DFT results

Formula	Space group	Functional	Mean Bader basin volume (Ca) [Å³]	Mean Bader basin volume (Ag) [Å³]	Mean Bader basin volume (Zn) [Å³]
Ca2Ag5Zn2	P4/mmm	DFT-r2SCAN	14.0	23.0	19.2